Simulation summary

We ran r2SCAN+rVV10 on amorphous C81H19 at 2.206 g/cm³ (remark: a learned potential made the glass) and found that its harmonic phonon specific heat at 500 K is 1.40 kJ/(kg K) and its harmonic phonon specific heat at 600 K is 1.60 kJ/(kg K).
We ran r2SCAN+rVV10 on glassy Sb18Se53S29 (at.%) (remark: a learned potential made the glass) and found that its harmonic phonon specific heat at 500 K is 0.333 kJ/(kg K) and its harmonic phonon specific heat at 600 K is 0.336 kJ/(kg K).